Computed values

1. BiCuO₂ (bismuth copper oxide) in P2₁/m, #11, bismuth interstitial, in the growth regime where the defect forms most readily: r2SCAN+rVV10 with HSE06 band edges (remark: further charges may be stable) formation energy ΔE_f with the Fermi level at the center of the bandgap 2.60 eV